Computed values

Task: estimate the PBEsol on HSE06 geometries result for P_O in monoclinic IGZO in P2/m (Ga/Zn row ordering, 0 charge state, spin-1/2, at the oxygen site with 2 Ga and 2 Zn neighbors at 2.03 Å on average, near-Cs symmetry) (remark: this charge is never the stable one).
Answer: combined contribution of all gallium atoms to the net spin magnetisation 0.01 electrons, combined contribution of all indium atoms to the net spin magnetisation 0.01 electrons, combined contribution of all oxygen atoms to the net spin magnetisation 0.37 electrons, combined contribution of all phosphorus atoms to the net spin magnetisation 0.49 electrons and combined contribution of all zinc atoms to the net spin magnetisation 0.12 electrons